DFT results

rhombohedral palladium nickel germanide PdNi₂Ge₄ [R3̄m]; HSE12s; average DOS within approximately ±0.4 eV of the Fermi level: 0.270 states/eV per atom
orthorhombic Mg₂SSe₄Zn₃ [Imm2], Be incorporated on the Mg sublattice (BeMg) (next to 4 Se), 1 out of 10; DFT-r2SCAN; ΔE_sub: 1.2 eV
rhombohedral titanium tungsten carbide Ti₂W₂C₃ [R3m]; DFT-r2SCAN; average DOS within approximately ±0.4 eV of the Fermi level: 0.407 states/eV per atom
trigonal barium indium vanadium fluoride BaInVF₆ [P3m1], neutral missing F atom (Va(F)) (site 1 of 2), supercell size: 27 atoms, reference: pure elements; r2SCAN+D3(BJ); ΔE_f: 5.3 eV
magnesium scandium manganese sulfide Mg₂Sc₂MnS₆, (110)-cut slab, thickness t ≈ 10 Å (ordered-cell indices), Te substitution at the outermost S sites; DFT-r2SCAN; ionization potential: 5.6 eV
rhombohedral C₃N₂NbTi₄ [R3̄m], neutral missing Nb atom (VNb), periodic cell with 40 atoms; DFT-r2SCAN; avg. 1NN radial relaxation around the defect (+ outward, − inward): 0.038 Å; largest atomic shift in the host crystal: 0.069 Å
SrSnF6 [Fm-3m], (001) surface, 4.4 Å film; DFT-r2SCAN; surface energy σ: 0.3 J/m2
cubic BaSnO3 [Pm-3m]; DFT-HSE06; bulk modulus B: 160 GPa; vs observed: bulk modulus 146 GPa (cubic, ceramic)
orthorhombic titanium vanadium carbide TiV₂C₂ [Immm], (010) surface, 8.0 Å thick film; HISS; work function φ: 4.0 eV
In2GaAs3 [C2221]; DFT-PBEsol; volume: 26 Å³ per atom
Hg2SSe [I-42d]; TASK; calculated energy band gap: 0.0 eV
monoclinic scandium bismuth oxide ScBiO₃ [P2₁/c], (001) surface, 7.5 Å thick film; DFT-HSE06; CBM depth below vacuum: 2.0 eV